Li₃Mn₃Ti₂O₁₀ (lithium manganese titanium oxide) in P1̄, neutral O vacancy / r²SCAN+U / change of the net moment by a vacancy 0.00 μB
ScFeIr in Imma, neutral Fe vacancy / DFT-r2SCAN / change of the net moment by a vacancy -2.8 μB
W(N3)6 in P-3, neutral W vacancy / r²SCAN+rVV10 / change of the net moment by a vacancy 0.00 μB
HfAsSe in Immm, neutral Se vacancy / r²SCAN+rVV10 / change of the net moment by a vacancy 0.00 μB
Gd₂O₂Te in I4/mmm, neutral O vacancy / DFT-r2SCAN / change of the net moment by a vacancy 0.00 μB
Cu₄TeS₃ in P3m1, neutral S vacancy / DFT-r2SCAN / change of the net moment by a vacancy 0.00 μB
HfZr₃N₂ (hafnium zirconium nitride) in Amm2, neutral N vacancy / DFT-r2SCAN / change of the net moment by a vacancy 0.00 μB
Cu2CdSnTe2Se2 in C2, neutral Se vacancy / r²SCAN+rVV10 / change of the net moment by a vacancy 0.00 μB
NiLiBO₃ in P6̄, neutral Ni vacancy / r²SCAN+U / change of the net moment by a vacancy -4 μB
Zr₄NbC₅ (zirconium niobium carbide) in R3̄m, neutral C vacancy / DFT-r2SCAN / change of the net moment by a vacancy 0.00 μB
Zn₂Al₃CrO₈ (zinc aluminum chromium oxide) in R3̄m, neutral O vacancy / DFT-r2SCAN / change of the net moment by a vacancy 0.00 μB
Ba₂LaBiO₆ (barium lanthanum bismuth oxide) in C2/m, neutral O vacancy / DFT-r2SCAN / change of the net moment by a vacancy 0.00 μB
LiWMoO₁₁P₂ in Cm, neutral W vacancy / r²SCAN+U / change of the net moment by a vacancy 2 μB
SmNb₂N₄ (samarium niobium nitride) in Cmcm, neutral N vacancy / DFT-r2SCAN (remark: 4f moments left out) / change of the net moment by a vacancy 0.00 μB
CaCdHf₂O₆ (calcium cadmium hafnium oxide) in R3, neutral O vacancy / DFT-r2SCAN / change of the net moment by a vacancy 0.00 μB
Sc₆Mg₂N (scandium magnesium nitride) in Fm3̄m, neutral N vacancy / DFT-r2SCAN / change of the net moment by a vacancy 4.51 μB
Ta₅Al₃C (tantalum aluminum carbide) in P6₃/mcm, neutral Al vacancy / DFT-r2SCAN / change of the net moment by a vacancy 0.00 μB
CaHf₄N₆ (calcium hafnium nitride) in Cmcm, neutral N vacancy / DFT-r2SCAN / change of the net moment by a vacancy 0.00 μB
Sc2GaS in Cmcm, neutral Ga vacancy / DFT-r2SCAN / change of the net moment by a vacancy 0.00 μB
Sc₂Cu₂Sr₃O₅S₂ in I4/mmm, neutral O vacancy / DFT-r2SCAN / change of the net moment by a vacancy 0.00 μB
In₂ZrSe₃ (indium zirconium selenide) in P2₁/m, neutral Se vacancy / r²SCAN+rVV10 / change of the net moment by a vacancy 0.00 μB
ZnTi₅N₆ (zinc titanium nitride) in C2/m, neutral N vacancy / DFT-r2SCAN / change of the net moment by a vacancy 0.00 μB
LaBi3Te6 in P21/m, neutral Te vacancy / r²SCAN+rVV10 / change of the net moment by a vacancy 0.00 μB
Sc2Zr5O13 in R3, neutral O vacancy / DFT-r2SCAN / change of the net moment by a vacancy 0.00 μB